compound & symmetry & functional & result \\
\hline
Al$_{2}$Cu$_{4}$Ti$_{3}$ & P-3m1, No. 164 & r2SCAN & bulk modulus K 140 GPa \\
AuBi$_{24}$Sb$_{7}$S$_{48}$ (010) & P1, No. 1 & r2SCAN+rVV10 & surface formation energy 0.30 J/m^2 \\